First-principles data

1. (001)-oriented tetragonal HoPd2Ge2 surface (space group #139), top layer Ho, then Ge and, on the other side, top layer Ge, then 2 Pd: r2SCAN average surface energy 1.34 J/m^2, mean tensile surface stress averaged over in-plane directions 0.5 N/m
2. YNiIn2 (space group Cmcm), In and Ni on each other's sites, charge: 0: r2SCAN defect formation energy E_form of a closely spaced antisite pair 1.40 eV
3. SrSc2O4 (space group Pnma), (100) surface, ending in Sr over O, from the bulk band edges: HSE06 E_vac − E_CBM -0.2 eV
4. RbCuO (space group I4/mmm), neutral Rb vacancy, Rb-rich: r2SCAN formation energy E_f 2.4 eV
5. Y4MgZn3 (space group Pmmm), (010) surface, ending in Y2Zn2 over Y2MgZn and, on the other side, ending in Y2MgZn over Y2Zn2: r2SCAN average surface energy 1.06 J/m^2, mean tensile surface stress averaged over in-plane directions 0.9 N/m
6. CdSiAs1.5P0.5 (space group I-42d), random alloy: r2SCAN heat of formation -0.2 eV/atom
7. triclinic Sc11Nb3O24 (space group #1), hydrogen interstitial (H_i), defect formation energy minimized over growth conditions: r²SCAN with HSE06 band edges formation energy at the VBM for charge state +1 -1.94 eV, formation energy at the VBM for charge state -1 5.03 eV
8. monoclinic RhSnS (space group #14), sulfur vacancy (VS), defect formation energy minimized over growth conditions: r²SCAN with HSE06 band edges (remark: further charges may be stable) midgap formation energy 2.06 eV
9. Ti5NbBi2 (space group P-4m2), (100) surface, ending in half a plane of Ti over Ti2Bi: r2SCAN E_vac − E_F 3.5 eV
10. rhombohedral Al2(CN2)3 (space group #167), titanium at the aluminum position (TiAl): r²SCAN with HSE06 band edges emission linewidth at 300 K for hole capture by the 0 charge state 0.63 eV
11. CuAl0.5Sc0.5O2 (space group R-3m), random alloy: r2SCAN ΔH_mix 43.6 meV per atom, alloy interaction parameter 0.697 eV per shared site, density 4.84 g/cm³, volume expansion relative to Vegard's rule 0.1 %
12. (103)-oriented tetragonal HfVGe surface (space group #139), top layer V, then Ge and, on the other side, top layer Ge, then Hf: r2SCAN average surface energy 2.47 J/m^2, mean tensile surface stress averaged over in-plane directions 2.0 N/m
13. herzenbergite (SnS): r²SCAN+rVV10 calculated electronic band gap 1.0 eV; vs measured: band gap = 1.1 eV (orthorhombic, approximate)
14. SrTi(PO4)2 (space group C2/c), neutral Sr vacancy, Sr-rich: r2SCAN formation energy E_f 12.0 eV
15. β-Ga2O3 (space group C2/m), F on O's site next to interstitial O: HSE06 (remark: F_O–O_i(-1) has rearranged away from the named sites) binding energy (> 0 is attractive) for Fermi energy at mid-gap 0.45 eV, binding energy (> 0 is attractive) for Fermi energy at the conduction band edge 2.85 eV
16. AlN (space group F-43m), Si on N's site: r²SCAN with HSE06 band edges (remark: further charges may be stable) (+2/+3) thermodynamic transition level above the valence band edge 1.14 eV, (+2/+3) thermodynamic transition level below the conduction band edge 3.42 eV, (+1/+2) thermodynamic transition level above the valence band edge 1.63 eV, (+1/+2) thermodynamic transition level below the conduction band edge 2.93 eV, (0/+1) thermodynamic transition level above the valence band edge 2.41 eV, (0/+1) thermodynamic transition level below the conduction band edge 2.15 eV; vs measured: AlN (P63mc): defect level below the conduction band = 0.32 eV (for Si, donor, activation energy, Hall effect), defect level below the conduction band = 0.06 eV (for Si, donor)